{"formula": "SnTi2", "sg": "#194", "case": "+1% biaxial strain parallel to (0001)", "xc": "DFT-PBEsol", "energy relative to the unstrained cell [meV/atom]": 3.138, "mean in-plane stress, positive in tension [GPa]": 3.034}